Simulation summary

We ran r2SCAN on HSE06 geometries on the Nb-Lu pair (Nb_Hf–Lu_Hf) in m-hafnia (charge +1, spin 1/2, about C1 symmetry, nucleus: Nb with 7 O at 1.89 to 2.25 Å, part of the defect, 3.7 Å from the atom with the most spin) (remark: not checked against measurements; the sign means little, as η is near 1) and found that its quadrupole coupling eQVzz/h of ⁹³Nb is -66.0 MHz.